HSE06 hybrid DFT predicts that a Mo-for-vanadium substitution (Mo_{V}) in sulvanite (Cu₃VS₄) (remark: further charges may be stable) has an ε(0/1+) − Ev of 1.07 eV and a donor ionization energy (0/1+) of 0.97 eV.
HSE06 hybrid DFT predicts that a disordered solid solution of WTe₀.₂₇₃S₁.₇₂₇ [R3m] has a computed electronic band gap Eg with SOC included of 1.50 eV, a computed Eg (direct) of 2.11 eV and a computed band gap bowing parameter of -0.43 eV.
r2SCAN+rVV10 with HSE06 band edges predicts that interstitial Be in HgBeTe2 [I-42d] (in the growth that favours it most) (remark: further charges may be stable) has an E_form (EF at midgap) of 2.46 eV.
HSE06 hybrid DFT predicts that the (110) face of antiperovskite Sr₃GeO [Pnma] (half a layer of Sr₄Ge₂ termination above Sr, from the bulk band edges) has an electron affinity (EA) of 1.6 eV.
r2SCAN meta-GGA gives the (001) face of Li₅NBr₂ [Immm] (Br termination above 2 Li) an out-of-plane displacement of outer bromine atoms (positive away from the slab centre) of -0.05 Å.
HSE06 hybrid DFT predicts that the B–B complex (B_{Si}–B_{Si}) in beta-Si₃N₄ (remark: the host may rearrange around B_Si–B_Si(+1); shallow levels aren't counted) has a highest thermodynamically stable charge state of 1 e.
r2SCAN meta-GGA gives the (001) face of URh₂Ge₂ [I4/mmm] (half a layer of U termination above Ge) a specific surface energy of 1.3 J/m2.
r2SCAN with HSE06 band edges gives a Ca antisite on the Li site (Ca_{Li}) in Li₂CaGeO₄ [I4̄2m] a number of unpaired electrons in the +1 charge state of 0.00, a number of unpaired electrons in the 0 charge state of 1 and a number of unpaired electrons in the -1 charge state of 0.00.